Simulation summary

## low-density non-crystalline InGaZnO4 (mass density 4.75 g/cm³), O atom (bonded to 3 In; 3.11 Å from the defect) at an O vacancy holding one H (charge +1; as H on metal; the missing O was bonded to 2 In and 1 Zn; nearest metals In at 1.7 Å, In at 2.4 Å, Ga at 3.1 Å, Zn at 3.3 Å and In at 3.6 Å)
HSE06 on r2SCAN geometries results
remark: such values missed their lab check; a learned potential made the glass
¹⁷O quadrupole coupling constant (C_Q): 6.00 MHz